DFT results

r2SCAN gives a Zn atom (bonded to 4 O; 3.09 Å from the defect) at an O vacancy with one H 2.4 Å away (charge -1; as H on metal; the missing O was bonded to 3 In and 1 Ga; the metals nearest to the vacant site are Ga at 1.4 Å, In at 1.9 Å, In at 2.1 Å, In at 2.5 Å and Ga at 3.4 Å) in glassy InGaZnO4 (remark: not checked against measurements; a learned potential made the glass; it may ionize in a larger cell; metals trap two of the electrons, and in HSE06 such forms are almost never as stable as charge +1; without the cell's charged background, about 0.2 eV higher per unit of positive charge; with the core hole its sign may differ) an initial-state Zn 1s core-level binding energy shift relative to the Zn average in the defect-free film of -0.04 eV and a Zn 1s BE shift (initial state only, same atom, defective minus pristine) of 0.06 eV. r2SCAN gives a Zn atom (bonded to 4 O; 3.36 Å from the defect) at an O vacancy holding one H (charge +1; as H on metal; the missing O was bonded to 4 Zn; nearest metals Zn at 1.9 Å, Zn at 2.0 Å, Zn at 2.1 Å, Zn at 2.7 Å and Zn at 3.4 Å) in non-crystalline In-Zn oxide of metal composition In:Zn = 1:3 (remark: not checked against measurements; a learned potential made the glass; without the cell's charged background, about 0.2 eV higher per unit of positive charge; with the core hole its sign may differ) an initial-state Zn 1s core-level binding energy shift relative to the Zn average in the defect-free film of 0.45 eV and a Zn 1s BE shift (initial state only, same atom, defective minus pristine) of 0.12 eV. r2SCAN gives a Zn atom (bonded to 4 O; 3.84 Å from the defect) at interstitial H (charge +1; as a hydroxyl; nearest metals Zn at 2.4 Å, Zn at 2.5 Å, Zn at 2.6 Å, Zn at 3.2 Å and Zn at 3.2 Å) in non-crystalline Ga-Zn oxide of metal composition Ga:Zn = 1:2 (remark: not checked against measurements; a learned potential made the glass; without the cell's charged background, about 0.2 eV higher per unit of positive charge; with the core hole its sign may differ) an initial-state Zn 1s core-level binding energy shift relative to the Zn average in the defect-free film of -0.41 eV and a Zn 1s BE shift (initial state only, same atom, defective minus pristine) of -0.01 eV. r2SCAN predicts that a Zn atom (bonded to 5 O; 3.89 Å from the defect) at interstitial H (charge -1; as H on metal; nearest metals Zn at 1.8 Å, In at 1.9 Å, Zn at 2.3 Å, Zn at 2.9 Å and In at 3.5 Å) in non-crystalline In-Zn oxide of metal composition In:Zn = 2:1 (remark: not checked against measurements; a learned potential made the glass; usually not the lowest form at this charge; without the cell's charged background, about 0.2 eV higher per unit of positive charge; with the core hole its sign may differ) has an initial-state Zn 1s core-level binding energy shift relative to the Zn average in the defect-free film of -0.46 eV and a Zn 1s BE shift (initial state only, same atom, defective minus pristine) of -0.07 eV. r2SCAN predicts that a Zn atom (bonded to 5 O and 1 H; to 5 O without the defect; 1.82 Å from the defect) at interstitial H (charge -1; as H on metal; nearest metals Ga at 1.6 Å, Zn at 1.8 Å, Ga at 2.9 Å, Ga at 3.2 Å and Zn at 3.2 Å) in non-crystalline Ga-Zn oxide of metal composition Ga:Zn = 2:1 (remark: not checked against measurements; a learned potential made the glass; usually not the lowest form at this charge; without the cell's charged background, about 0.2 eV higher per unit of positive charge; with the core hole its sign may differ) has an initial-state Zn 1s core-level binding energy shift relative to the Zn average in the defect-free film of -0.01 eV and a Zn 1s BE shift (initial state only, same atom, defective minus pristine) of 0.09 eV. r2SCAN predicts that a Zn atom (bonded to 5 O; 2.56 Å from the defect) at an O vacancy with one H 2.1 Å away (charge -1; as H on metal; the missing O was bonded to 1 Ga and 2 Zn; the metals nearest to the vacant site are Ga at 1.5 Å, Zn at 1.6 Å, Zn at 1.9 Å, Ga at 3.3 Å and Zn at 3.4 Å) in amorphous In-Ga-Zn oxide (In:Ga:Zn = 1:1:4) (remark: not checked against measurements; a learned potential made the glass; it may ionize in a larger cell; metals trap two of the electrons, and in HSE06 such forms are almost never as stable as charge +1; without the cell's charged background, about 0.2 eV higher per unit of positive charge; with the core hole its sign may differ) has an initial-state Zn 1s core-level binding energy shift relative to the Zn average in the defect-free film of -0.33 eV and a Zn 1s BE shift (initial state only, same atom, defective minus pristine) of -0.04 eV. r2SCAN predicts that a Zn atom (bonded to 4 O; 3.39 Å from the defect) at an O vacancy holding two H (charge 0; as two H on metals; the missing O was bonded to 1 In, 1 Ga and 2 Zn; nearest metals In at 2.1 Å, Zn at 2.1 Å, Zn at 2.1 Å, Ga at 2.5 Å and Zn at 3.4 Å) in a-InGaZnO (In:Ga:Zn = 1:1:2) (remark: not checked against measurements; a learned potential made the glass; with the core hole its sign may differ) has an initial-state Zn 1s core-level binding energy shift relative to the Zn average in the defect-free film of 0.30 eV and a Zn 1s BE shift (initial state only, same atom, defective minus pristine) of 0.17 eV. r2SCAN predicts that a Zn atom (bonded to 4 O; 3.08 Å from the defect) at interstitial H (charge +1; as a hydroxyl; nearest metals Ga at 2.4 Å, Zn at 2.6 Å, Ga at 2.7 Å, Ga at 2.9 Å and Zn at 3.0 Å) in amorphous In-Ga-Zn oxide (In:Ga:Zn = 1:3:2) (remark: not checked against measurements; a learned potential made the glass; without the cell's charged background, about 0.2 eV higher per unit of positive charge; with the core hole its sign may differ) has an initial-state Zn 1s core-level binding energy shift relative to the Zn average in the defect-free film of -0.48 eV and a Zn 1s BE shift (initial state only, same atom, defective minus pristine) of 0.02 eV. r2SCAN gives a Zn atom (bonded to 4 O; 3.61 Å from the defect) at an O vacancy holding two H (charge 0; as two H on metals; the missing O was bonded to 2 Ga and 1 Zn; nearest metals Ga at 1.8 Å, Ga at 2.4 Å, Zn at 2.6 Å, Ga at 3.0 Å and Ga at 3.6 Å) in a-InGaZnO (In:Ga:Zn = 1:4:1) (remark: not checked against measurements; a learned potential made the glass; includes a lasting rearrangement of the glass; with the core hole its sign may differ) an initial-state Zn 1s core-level binding energy shift relative to the Zn average in the defect-free film of 0.06 eV and a Zn 1s BE shift (initial state only, same atom, defective minus pristine) of 0.07 eV. r2SCAN predicts that a Zn atom (bonded to 4 O; 3.56 Å from the defect) at an O vacancy holding two H (charge 0; as two H on metals; the missing O was bonded to 1 Ga and 3 Zn; nearest metals Zn at 1.9 Å, Zn at 2.0 Å, Zn at 2.5 Å, Ga at 3.2 Å and Zn at 3.3 Å) in a-InGaZnO (In:Ga:Zn = 2:1:3) (remark: not checked against measurements; a learned potential made the glass; with the core hole its sign may differ) has an initial-state Zn 1s core-level binding energy shift relative to the Zn average in the defect-free film of -0.26 eV and a Zn 1s BE shift (initial state only, same atom, defective minus pristine) of 0.12 eV. r2SCAN predicts that a Zn atom (neighbours O at 1.92, 1.95 and 1.99 Å; H at 1.63 Å; nearest metal Zn at 2.80 Å; 1.63 Å from the defect) at an O vacancy holding one H (charge -1; as H on metal; the missing O was bonded to 4 Zn; nearest metals Zn at 1.8 Å, Zn at 1.8 Å, Zn at 2.0 Å, Zn at 2.1 Å and Zn at 2.9 Å) in non-crystalline In-Zn oxide of metal composition In:Zn = 1:2 (remark: not checked against measurements; a learned potential made the glass; it may ionize in a larger cell; metals trap two of the electrons, and in HSE06 such forms are almost never as stable as charge +1; without the cell's charged background, about 0.2 eV higher per unit of positive charge; with the core hole its sign may differ) has an initial-state Zn 1s core-level binding energy shift relative to the Zn average in the defect-free film of 0.56 eV and a Zn 1s BE shift (initial state only, same atom, defective minus pristine) of 0.64 eV. r2SCAN gives a Zn atom (bonded to 4 O; 2.69 Å from the defect) at an O vacancy holding two H (charge +2; as one H on metal and a hydroxyl; the missing O was bonded to 2 In and 2 Zn; nearest metals Zn at 1.8 Å, In at 2.4 Å, In at 2.4 Å, Zn at 2.8 Å and Zn at 3.6 Å) in non-crystalline In-Zn oxide of metal composition In:Zn = 1:5 (remark: not checked against measurements; a learned potential made the glass; without the cell's charged background, about 0.2 eV higher per unit of positive charge; with the core hole its sign may differ) an initial-state Zn 1s core-level binding energy shift relative to the Zn average in the defect-free film of 0.48 eV and a Zn 1s BE shift (initial state only, same atom, defective minus pristine) of 0.34 eV. r2SCAN predicts that a Zn atom (bonded to 3 O; to 4 O without the defect; 2.33 Å from the defect) at an O vacancy (charge +2; the missing O was bonded to 2 Ga and 1 Zn; nearest metals Ga at 1.9 Å, Zn at 2.3 Å, Ga at 2.6 Å, Zn at 3.2 Å and Zn at 3.2 Å) in a-InGaZnO (In:Ga:Zn = 1:2:1) (remark: not checked against measurements; a learned potential made the glass; without the cell's charged background, about 0.2 eV higher per unit of positive charge; with the core hole its sign may differ) has an initial-state Zn 1s core-level binding energy shift relative to the Zn average in the defect-free film of 0.67 eV and a Zn 1s BE shift (initial state only, same atom, defective minus pristine) of 0.66 eV. r2SCAN gives a Zn atom (bonded to 5 O; 3.54 Å from the defect) at an O vacancy holding one H (charge +1; as H on metal; the missing O was bonded to 1 In and 2 Ga; nearest metals Ga at 1.7 Å, Ga at 2.1 Å, In at 2.5 Å, Ga at 3.0 Å and Zn at 3.6 Å) in a-InGaZnO (In:Ga:Zn = 3:2:1) (remark: not checked against measurements; a learned potential made the glass; without the cell's charged background, about 0.2 eV higher per unit of positive charge; with the core hole its sign may differ) an initial-state Zn 1s core-level binding energy shift relative to the Zn average in the defect-free film of 0.30 eV and a Zn 1s BE shift (initial state only, same atom, defective minus pristine) of 0.11 eV. r2SCAN predicts that a Zn atom (bonded to 4 O; 3.57 Å from the defect) at an O vacancy (charge +2; the missing O was bonded to 2 Ga and 2 Zn; nearest metals Ga at 1.9 Å, Zn at 2.2 Å, Zn at 2.3 Å, Ga at 3.3 Å and Zn at 3.6 Å) in non-crystalline Ga-Zn oxide of metal composition Ga:Zn = 1:1 (remark: not checked against measurements; a learned potential made the glass; includes a lasting rearrangement of the glass; without the cell's charged background, about 0.2 eV higher per unit of positive charge; with the core hole its sign may differ) has an initial-state Zn 1s core-level binding energy shift relative to the Zn average in the defect-free film of -0.26 eV and a Zn 1s BE shift (initial state only, same atom, defective minus pristine) of 0.07 eV. r2SCAN gives a Zn atom (with a share of the trapped electrons; neighbours O at 1.94, 1.94 and 2.37 Å; nearest metal Ga at 2.36 Å; 1.82 Å from the defect) at an O vacancy with one H 4.0 Å away (charge -1; as H on metal; the missing O was bonded to 2 Ga and 2 Zn; the metals nearest to the vacant site are Ga at 1.3 Å, Zn at 1.8 Å, Zn at 2.0 Å, Zn at 3.1 Å and Ga at 3.6 Å) in a-InGaZnO (In:Ga:Zn = 1:3:6) (remark: not checked against measurements; a learned potential made the glass; metals trap two of the electrons, and in HSE06 such forms are almost never as stable as charge +1; includes a lasting rearrangement of the glass; without the cell's charged background, about 0.2 eV higher per unit of positive charge; with the core hole its sign may differ) an initial-state Zn 1s core-level binding energy shift relative to the Zn average in the defect-free film of 0.92 eV and a Zn 1s BE shift (initial state only, same atom, defective minus pristine) of 0.56 eV.